DFT results

r²SCAN-D4//ωB97X-D3(BJ) gives the gas-phase dissociative electron attachment e⁻ + Hguan → (CH3)2CHNHC(N(CH3)2)NC(CH3)2⁻ + H (parent molecule: N,N'-diisopropyl-N'',N''-dimethylguanidine) (remark: not checked against measurements) a 0 K thermochemical threshold energy of 3.55 eV.

ωB97M-V//ωB97X-D3(BJ) predicts that the gas-phase electron-impact dissociative ionization Ir(NH<sub>2</sub>) + e⁻ → Ir⁺ + NH<sub>2</sub> + 2e⁻ (remark: not checked against measurements; a ground state's spin is unsure) has a 0 K thermochemical threshold energy of 11.97 eV.

B2GP-PLYP-D3(BJ)//ωB97X-D3(BJ) gives the gas-phase dissociative electron attachment e⁻ + In(OiPr)3 → In(OiPr)2⁻ + OiPr (remark: not checked against measurements) a 0 K thermochemical threshold energy of 0.55 eV.

CCSD(T)//ωB97X-D3(BJ) predicts that the gas-phase electron-impact dissociative ionization AsH<sub>2</sub>I + e⁻ → H⁺ + AsHI + 2e⁻ (remark: not checked against measurements) has a 0 K thermochemical threshold energy of 16.52 eV.

ωB97M-V//ωB97X-D3(BJ) gives I⁻ production by DEA to gas-phase ZrClI with ZrCl as the neutral fragment (remark: not checked against measurements; a ground state's spin is unsure) a 0 K thermochemical threshold energy of 0.89 eV.

PBE0-D3(BJ)//ωB97X-D3(BJ) predicts that the gas-phase dissociative electron attachment e⁻ + HCNH → NH⁻ + CH (parent molecule: iminomethyl radical) (remark: not checked against measurements) has a 0 K thermochemical threshold energy of 6.89 eV.

ωB97M-V//ωB97X-D3(BJ) predicts that the gas-phase ion-pair formation e⁻ + MnI(CO)3 → Mn(CO)3⁺ + I⁻ + e⁻ (remark: not checked against measurements; a ground state's spin is unsure) has a 0 K thermochemical threshold energy of 6.16 eV.

ωB97M-V//ωB97X-D3(BJ) gives Cl⁻ production by DEA to gas-phase YCl<sub>2</sub>I with YClI as the neutral fragment (remark: not checked against measurements) a 0 K thermochemical threshold energy of 1.78 eV.